Simulation summary

According to PET-OMAD-S (machine-learned potential), the (101) surface of Sr2Pd (space group I4/mcm) (10.1 Å film) has an E_surf of 0.40 J/m².
At the DFT-HSE06 level, the intermetallic PdAu8Zn6(0001) surface (space group No. 148) (10.6 Å slab) (remark: doubtful: it includes the strain energy of another functional's geometry) shows an E_surf of 0.73 J/m².
At the PET-OMAD-S (machine-learned potential) level, the Rb2PdSSe(1 0 0) surface (space group No. 44) (3.7 Å slab) shows an E_surf of 0.58 J/m².
According to DFT-r2SCAN, the Rb2ZrCl2I4(0 0 1) surface (space group No. 12) (6.4 Å slab) has an E_surf of 0.04 J/m².
At the DFT-HSE06 level, the (0001) face of platinum gold antimonide (Pt3AuSb8) (space group No. 148) (7.5 Å slab) (remark: doubtful: it includes the strain energy of another functional's geometry) shows an E_surf of 1.24 J/m².
At the DFT-PBEsol level, the (1 0 0) face of ruthenium copper oxide (Ru2CuO6) (space group No. 136) (4.5 Å slab) shows an E_surf of 1.18 J/m².
At the r2SCAN+SOC level, the (11-20) surface of Ti2GeN (space group R-3m) (7.5 Å film) shows an E_surf of 1.83 J/m².
At the DFT (LDA) level, the intermetallic YCo4Sn6(0 0 1) surface (space group No. 121) (9.3 Å slab) (remark: doubtful: it includes the strain energy of another functional's geometry) shows an E_surf of 1.29 J/m².
According to MACE-MPA-0 (machine-learned potential), the intermetallic Cr3Fe(0001) surface (space group No. 166) (5.6 Å slab) has an E_surf of 3.13 J/m².
At the PET-MAD-S 1.6 (machine-learned potential) level, the intermetallic BaPtBi(11-20) surface (space group No. 194) (4.7 Å slab) shows an E_surf of 0.54 J/m².
At the SG4 level, the copper germanium sulphide(0 1 0) surface (space group No. 44) (5.5 Å slab) (remark: doubtful: it includes the strain energy of another functional's geometry) shows an E_surf of 0.35 J/m².
According to DFT-r2SCAN, the (10-10) face of cesium potassium sodium telluride (CsKNa2Te2) (space group No. 164) (4.6 Å slab) has an E_surf of 0.47 J/m².